DFT results

polar o-HfO2 co-doped on the cation sublattice with Al (6.25%) and Mo (3.12%), stress-free, one quasi-random Hf29Al2MoO64 cell, single domain, axis 1 the long one and 3 along the polarization as counted from fluorite
functional: r2SCAN
remark: not checked against measurements
elastic constant C44: 84 GPa
elastic constant C55: 52 GPa
elastic constant C66: 106 GPa